Simulation summary

Calculations on Ca2BeN2 in I4/mmm with r2SCAN yield an electron effective mass of 0.36 m₀.
With r2SCAN, we obtain for ordered Zr0.25Ti0.75H in Cmmm (remark: the magnetic order is undecided) a maximum local magnetic moment of 0.20 μ_B, a magnetization of 0.01 T, a magnitude of the spin polarization at the Fermi level of 5 % and an energetic preference for ferromagnetism over the lowest-lying alternative ordering of 1 meV per magnetic atom.
Calculations on KNb(BO3)2 in R-3c with r2SCAN yield a high-frequency dielectric constant of 3.46.
With r2SCAN, we obtain for SrRhSi in P213 a volume per atom of 22.6 Å³ per atom.
Calculations on MgAg4 in I4/m with phonons alone in PBEsol, at 300 K yield a 300 K mean free path of conduction electrons of 32.9 nm.
With r2SCAN, we obtain for KLiCd2As2 in P-3m1 a net magnetic moment μ of 0.00 μB per atom.
Calculations on Sc2Pt in Pnma with r²SCAN, for the best-conducting or the mean polarisation (remark: above a zero of ε1 at 1.12 eV that is too damped to count) yield a lowest plasmon energy (best-conducting or mean polarization) of 13.26 eV.
Calculations on KC8 in P6/mmm with r2SCAN yield a formation enthalpy of -0.05 eV/atom. Experiment gives KC8 (Fddd) a formation enthalpy of -32.5 kJ/mol (from graphite and excess metal).
With r2SCAN, we obtain for Li2CuTaSe4 in P-42m (temperature: 600, doping: 20) an n-type conductivity mass at 600 K and a doping level of 10²⁰ cm⁻³ of 1.41 m₀, an n-type Fermi surface complexity factor Nv*K* at 10²⁰ cm⁻³ and 600 K of 1.2, an n-type PF_max (best axis, 600 K, τ = 10 fs) of 21.2 μW/(cm K²), a transport effective mass of holes for p = 10²⁰ cm⁻³ at 600 K of 2.27 m₀, a complexity factor Nv*K* at a hole doping level of 10²⁰ cm⁻³ and T = 600 K of 1.5 and a p-type PF_max (best axis, 600 K, τ = 10 fs) of 38.7 μW/(cm K²).
With r2SCAN, we obtain for Ba3AlSb3 in Cmce a calculated lowest direct bandgap of 0.78 eV.
With r2SCAN, we obtain for La2O2(CN2) in Cmce a crystallographic density Dx of 5.61 g/cm3, an energy relative to competing phases of -65 meV atom⁻¹ and a cohesive energy per atom of 6.72 eV/atom.
Calculations on PON in Ima2 with HSE06 yield a calculated band-gap energy of 6.08 eV.